DFT results

* Al4 As5 Ga1 In1 Sb1 [Cm]: DFT-HSE06 average distance from Sb to its 4 nearest neighbors 2.605 Å, average distance from As to its 4 nearest neighbors 2.510 Å
* Bi1 Pt4 Sb3 Se4 [Cm]: DFT-r2SCAN average distance from Sb to its 4 nearest neighbors 2.659 Å, average distance from Bi to its 4 nearest neighbors 2.756 Å
* In2AlPSb2 [Pm]: DFT-r2SCAN average distance from Sb to its 4 nearest neighbors 2.769 Å
* Mo3 P6 Sb2 W1 [Cm]: DFT-r2SCAN average distance from Sb to its 4 nearest neighbors 2.646 Å
* P1 Sb3 Si2 Zn2 [C2]: DFT-PBEsol average distance from Sb to its 4 nearest neighbors 2.599 Å
* As2 Be2 Sb2 Si1 Sn1 [P1]: DFT-r2SCAN average distance from Sb to its 4 nearest neighbors 2.579 Å
* As3 Be2 Sb1 Si1 Sn1 [P1]: DFT-r2SCAN average distance from Sb to its 4 nearest neighbors 2.550 Å
* Ba2Y2SbAs [Cmcm]: DFT-r2SCAN average distance from Sb to its 4 nearest neighbors 3.227 Å